First-principles data

r2SCAN+rVV10 predicts that the BiOBr(001) (P4/nmm)/Cu$_{3}$NbSe$_{4}$(100) (P$\bar{4}$3m) interface has a shortest distance across of 2.49 Å.

r2SCAN+rVV10 predicts that the NbAs$_{2}$(001) (C2/m)/CaO$_{2}$H$_{2}$(0001) (P$\bar{3}$m1) interface has a shortest distance across of 1.92 Å and an interface dipole of 3.41 eV.

r2SCAN+rVV10 predicts that the Pt(111) (Fm$\bar{3}$m)/TeO$_{2}$(101) (P4$_{1}$2$_{1}$2) interface has a shortest distance across of 2.09 Å and an interface dipole of 0.931 eV.

r2SCAN+rVV10 gives the Cu(111) (Fm$\bar{3}$m)/HfO$_{2}$(10$\bar{1}$) (P2$_{1}$/c) interface a shortest distance across of 1.97 Å and an interface dipole of 0.719 eV.

r2SCAN+rVV10 predicts that the Co$_{2}$FeSi(110) (Fm$\bar{3}$m)/CdF$_{2}$(110) (Fm$\bar{3}$m) interface, coincidence cell 2 has a shortest distance across of 1.98 Å and an interface dipole of 0.367 eV.

r2SCAN+rVV10 predicts that Pmmn Cu3Al(100) on P-4m2 AlGaAs2(100) [zincblende (110)] has a shortest distance across of 2.38 Å and an interface dipole of 0.419 eV.

r2SCAN+rVV10 gives the RuAl(100) (Pm$\bar{3}$m)/MgO(100) (Fm$\bar{3}$m) interface a shortest distance across of 2.22 Å and an interface dipole of 1.43 eV.

r2SCAN+rVV10 predicts that the MgAg(100) (Pm$\bar{3}$m)/AlGaN$_{2}$(010) (Pmc2$_{1}$) [wurtzite (10-10)] interface has a shortest distance across of 2.29 Å and an interface dipole of -0.719 eV.

r2SCAN+rVV10 predicts that the NbSi$_{2}$(10$\bar{1}$0) (P6$_{2}$22)/Na$_{2}$S$_{5}$(110) (Pnma) interface has a shortest distance across of 2.14 Å and an interface dipole of -0.0890 eV.

r2SCAN+rVV10 gives the TiN(100) (Fm$\bar{3}$m)/Si(100) (Fd$\bar{3}$m) interface a shortest distance across of 1.84 Å and an interface dipole of -1.95 eV.

r2SCAN+rVV10 predicts that the NbGe$_{2}$(10$\bar{1}$0) (P6$_{2}$22)/SiC(110) (F$\bar{4}$3m) interface has a shortest distance across of 2.07 Å and an interface dipole of -1.38 eV.

r2SCAN+rVV10 gives P6/mmm TaB2(0001) on 4H SiC(0001)B, fit 2 a shortest distance across of 2.35 Å and an interface dipole of -0.292 eV.

r2SCAN+rVV10 predicts that I4/mmm ZrAl3(101) on Imma Zn2SnO4(010) [spinel (110)] has a shortest distance across of 1.79 Å and an interface dipole of 0.564 eV.

r2SCAN+rVV10 predicts that the BaPd(010) (Cmcm)/YB$_{12}$(111) (Fm$\bar{3}$m) interface has a shortest distance across of 2.18 Å.

r2SCAN+rVV10 gives Fd-3m YNi2(100) on Pmc21 AlGaN2(010) [wurtzite (10-10)] a shortest distance across of 2.22 Å and an interface dipole of -1.24 eV.

r2SCAN+rVV10 gives the Ta$_{2}$Se$_{3}$(10$\bar{1}$) (P2$_{1}$/m)/AlGaN$_{2}$(010) (Pmc2$_{1}$) [wurtzite (10-10)] interface a shortest distance across of 2.83 Å and an interface dipole of -0.163 eV.

r2SCAN+rVV10 predicts that the Co$_{2}$FeAl(111) (Fm$\bar{3}$m)/Al$_{2}$O$_{3}$(0001) (R$\bar{3}$c) interface has a shortest distance across of 2.04 Å and an interface dipole of 0.286 eV.

r2SCAN+rVV10 predicts that the YP(100) (Fm$\bar{3}$m)/AlAs(100) (F$\bar{4}$3m) interface has a shortest distance across of 2.45 Å and an interface dipole of -1.38 eV.

r2SCAN+rVV10 predicts that Fm-3m HfC(100) on P42/mnm ZnF2(100) has a shortest distance across of 2.00 Å and an interface dipole of -0.948 eV.

r2SCAN+rVV10 predicts that I4/m Nb5Se4(110) on I-42d AgInSe2(110) has a shortest distance across of 2.68 Å and an interface dipole of -1.22 eV.

r2SCAN+rVV10 predicts that the La(0001) (P6$_{3}$/mmc)/CaWO$_{4}$(112) (I4$_{1}$/a) interface has a shortest distance across of 2.37 Å and an interface dipole of -0.315 eV.

r2SCAN+rVV10 gives the Sr$_{2}$Nb$_{5}$O$_{9}$(001) (P4/mmm)/CaO(100) (Fm$\bar{3}$m) interface a shortest distance across of 2.25 Å and an interface dipole of 1.09 eV.

r2SCAN+rVV10 gives Pbcn FeAl3Si2(001) on I4/mmm Ba2SnO4(001) a shortest distance across of 1.81 Å and an interface dipole of 4.11 eV.

r2SCAN+rVV10 gives P-62m Pd2Si(10-10) on F-43m BeS(110) a shortest distance across of 2.35 Å and an interface dipole of -0.188 eV.

r2SCAN+rVV10 gives the AcH$_{2}$(111) (Fm$\bar{3}$m)/SrF$_{2}$(111) (Fm$\bar{3}$m) interface a shortest distance across of 2.51 Å and an interface dipole of 0.645 eV.

r2SCAN+rVV10 gives the TaRu(111) (P4/mmm)/HfO$_{2}$(111) (P2$_{1}$/c) interface a shortest distance across of 1.96 Å and an interface dipole of -0.165 eV.

r2SCAN+rVV10 gives the Fe(111) (Im$\bar{3}$m)/Cs$_{2}$ZrCl$_{6}$(111) (Fm$\bar{3}$m) interface a shortest distance across of 2.45 Å and an interface dipole of 0.730 eV.

r2SCAN+rVV10 gives the MnSb(10$\bar{1}$0) (P6$_{3}$/mmc)/MgO(100) (Fm$\bar{3}$m) interface a shortest distance across of 3.03 Å and an interface dipole of 0.477 eV.

r2SCAN+rVV10 predicts that Fd-3m YPt2(110) on F-43m SiGe(110) has a shortest distance across of 2.32 Å and an interface dipole of -0.591 eV.

r2SCAN+rVV10 gives P63/mmc Ti(10-11) on Fm-3m BaO(100) a shortest distance across of 1.89 Å and an interface dipole of 3.15 eV.

r2SCAN+rVV10 predicts that P63/mmc Ti(0001) on P-3m1 La2O3(0001) has a shortest distance across of 2.01 Å and an interface dipole of 2.63 eV.

r2SCAN+rVV10 gives the TiAl(110) (P4/mmm)/BaSnO$_{3}$(110) (Pm$\bar{3}$m) interface, coincidence cell 2 a shortest distance across of 1.81 Å and an interface dipole of 0.0652 eV.